| Formula | Symmetry | Functional | Cell volume per atom [Å³/atom] |
|---|---|---|---|
| SrLa2Se4 | Cmcm | r2SCAN+rVV10 | 31.2 |